Computed values

| crystal | space group | case | method | result |
|---|---|---|---|---|
| Sc<sub>5</sub>MgS<sub>6</sub> | P-3m1, no. 164 | spin-orbit: if heavy | linear response in r2SCAN | λ<sub>ep</sub> 0.72 |
| AgGaGe2P4 | I-42m | - | HSE | calculated electronic band gap 0.52 eV |